crystal; space group; system; theory; result; experiment
Rb3Cu3As2; I-43m; -; r2SCAN+rVV10; "density 4.59 g/cm3; energy relative to competing phases 184 meV per atom; cohesive energy of the solid 2.79 eV/atom"; -
BaNiSn; Pnma; -; DFT-r2SCAN; "density 6.95 g/cm3; energy relative to competing phases 233 meV per atom; cohesive energy of the solid 3.65 eV/atom; density of states at the Fermi level 0.51 per eV per atom"; -
wadsleyite (Mg2SiO4); -; -; DFT-r2SCAN; "density 3.47 g/cm3; energy relative to competing phases 38 meV per atom; cohesive energy of the solid 5.82 eV/atom"; density = 3.47 g/cm³ (wadsleyite, up to 3 wt% possible)
ZnO; -; -; DFT-r2SCAN; "density 5.72 g/cm3; energy relative to competing phases -971 meV per atom; cohesive energy of the solid 3.79 eV/atom"; density = 5.66 g/cm³ (hexagonal), cohesive energy = 3.76 eV per atom (wurtzite)
VNiPd6; Pm; -; DFT-r2SCAN; "density 10.81 g/cm3; cohesive energy of the solid 4.36 eV/atom; density of states at the Fermi level 0.788 per eV per atom"; -
Ca2LaMg4Ge4; Immm; -; DFT-r2SCAN; "density 4.03 g/cm3; energy relative to competing phases 30 meV per atom; cohesive energy of the solid 3.39 eV/atom; density of states at the Fermi level 0.24 per eV per atom"; -
ZnAl; P4/nmm; spin polarization neglected; DFT-r2SCAN; "density 5.06 g/cm3; cohesive energy of the solid 2.51 eV/atom; density of states at the Fermi level 0.274 per eV per atom"; -
Ba2AlSbO6; Fm-3m; -; DFT-r2SCAN; "density 6.81 g/cm3; energy relative to competing phases 17 meV per atom; cohesive energy of the solid 5.41 eV/atom"; -
K2SnTeO6; R3; -; DFT-r2SCAN; "density 4.51 g/cm3; energy relative to competing phases -25 meV per atom; cohesive energy of the solid 4.10 eV/atom"; -
chalcopyrite BeCN2; -; -; DFT-r2SCAN; density 3.34 g/cm3; -
Zr3Tl2N2; P63mc; -; r2SCAN+rVV10; "density 9.90 g/cm3; energy relative to competing phases 118 meV per atom; cohesive energy of the solid 5.73 eV/atom; density of states at the Fermi level 0.50 per eV per atom"; -
La8Sb7; Fm-3m; -; DFT-r2SCAN; "density 5.88 g/cm3; cohesive energy of the solid 4.67 eV/atom; density of states at the Fermi level 0.54 per eV per atom"; -